{"formula": "amorphous InGaZnO4 (cooled at 3 K/ps)", "case": "O atom (bonded to 2 In and 2 Zn; 3.94 Å from the defect) at an O vacancy (charge +2; the missing O was bonded to 2 In, 1 Ga and 1 Zn; nearest metals Zn at 2.3 Å, Ga at 2.3 Å, In at 2.4 Å, In at 2.4 Å and Zn at 3.7 Å)", "xc": "LAK on r2SCAN geometries", "remark": "such values missed their lab check; a learned potential made the glass", "¹⁷O QCC (C_Q) [MHz]": -1.38}